Calculated properties

Q: What does MACE-MPA-0 (machine-learned potential) give for BaSr2CaTe4 [#10]?
A: The bulk modulus B_0 is 35 GPa.

Task: estimate the DFT (PBEsol) result for CoRh4 [#87].
Answer: bulk modulus B_0 271 GPa

Q: What does DFT (r2SCAN) give for Pt6Cu2Zn [#69] (on the lattice of Au6Cu2Zn)?
A: The bulk modulus B_0 is 122 GPa.

Q: What does DFT (PBEsol) give for Cd5MgSSe5 [P3m1]?
A: The bulk modulus B_0 is 52 GPa.